Calculations on HgSrI (space group P3̄m1) with the learned potential PET-MAD, at its own relaxed structure and not DFT's yield a volume in a learned potential, at its own relaxed structure of 39.53 Å³ per atom, a formation energy in a learned potential, at its own relaxed structures of -1.185 eV per atom and an energy above rivals in a learned potential, at its own relaxed structures of 73 meV per atom.

With the learned potential PET-OMATPES, at its own relaxed structure and not DFT's, we obtain for NiPa₂Ge₄Sb₂ (space group I4/mmm) a volume in a learned potential, at its own relaxed structure of 21.48 Å³ per atom, a formation energy in a learned potential, at its own relaxed structures of -0.365 eV per atom and an energy above rivals in a learned potential, at its own relaxed structures of 119 meV per atom.

With the learned potential PET-MAD, at its own relaxed structure and not DFT's, we obtain for Rh₂CuTlSe₄ (space group R3m) a volume in a learned potential, at its own relaxed structure of 20.85 Å³ per atom, a formation energy in a learned potential, at its own relaxed structures of -0.437 eV per atom and an energy above rivals in a learned potential, at its own relaxed structures of 30 meV per atom.

Calculations on La₃C₂O₂ (space group I4/mmm) with the learned potential PET-MAD, at its own relaxed structure and not DFT's yield a volume in a learned potential, at its own relaxed structure of 17.49 Å³ per atom, a formation energy in a learned potential, at its own relaxed structures of -1.906 eV per atom and an energy above rivals in a learned potential, at its own relaxed structures of 40 meV per atom.

With the learned potential PET-MAD, at its own relaxed structure and not DFT's, we obtain for Sr₂C₃ (space group C2/m) a volume in a learned potential, at its own relaxed structure of 19.58 Å³ per atom, a formation energy in a learned potential, at its own relaxed structures of -0.161 eV per atom and an energy above rivals in a learned potential, at its own relaxed structures of -29 meV per atom.

With the learned potential PET-MAD, at its own relaxed structure and not DFT's, we obtain for Nb₄La₂Si₃ (space group I4/mmm) a volume in a learned potential, at its own relaxed structure of 21.65 Å³ per atom, a formation energy in a learned potential, at its own relaxed structures of -0.420 eV per atom and an energy above rivals in a learned potential, at its own relaxed structures of 234 meV per atom.

Calculations on Au₄Ba₅O (space group P4mm) with the learned potential PET-MAD, at its own relaxed structure and not DFT's yield a volume in a learned potential, at its own relaxed structure of 30.98 Å³ per atom, a formation energy in a learned potential, at its own relaxed structures of -1.098 eV per atom and an energy above rivals in a learned potential, at its own relaxed structures of 124 meV per atom.

Calculations on PtBaI (space group R3̄m) with the learned potential PET-MAD, at its own relaxed structure and not DFT's yield a volume in a learned potential, at its own relaxed structure of 36.79 Å³ per atom, a formation energy in a learned potential, at its own relaxed structures of -1.351 eV per atom and an energy above rivals in a learned potential, at its own relaxed structures of 141 meV per atom.

Calculations on ZrYSi₂ (space group Pmmn) with the learned potential PET-MAD, at its own relaxed structure and not DFT's yield a volume in a learned potential, at its own relaxed structure of 19.51 Å³ per atom, a formation energy in a learned potential, at its own relaxed structures of -0.907 eV per atom and an energy above rivals in a learned potential, at its own relaxed structures of 48 meV per atom.

With the learned potential PET-OMATPES, at its own relaxed structure and not DFT's, we obtain for Ga₂PtCo (space group Fm3̄m) a volume in a learned potential, at its own relaxed structure of 13.55 Å³ per atom, a formation energy in a learned potential, at its own relaxed structures of -0.381 eV per atom and an energy above rivals in a learned potential, at its own relaxed structures of 95 meV per atom.

With the learned potential PET-MAD, at its own relaxed structure and not DFT's, we obtain for Y₄Li₃Cs₃O₉ (space group P3m1) a volume in a learned potential, at its own relaxed structure of 15.93 Å³ per atom, a formation energy in a learned potential, at its own relaxed structures of -2.757 eV per atom and an energy above rivals in a learned potential, at its own relaxed structures of 66 meV per atom.

Calculations on Zr₃RbN₄ (space group P6₃mc) with the learned potential PET-MAD, at its own relaxed structure and not DFT's yield a volume in a learned potential, at its own relaxed structure of 14.26 Å³ per atom, a formation energy in a learned potential, at its own relaxed structures of -1.577 eV per atom and an energy above rivals in a learned potential, at its own relaxed structures of 33 meV per atom.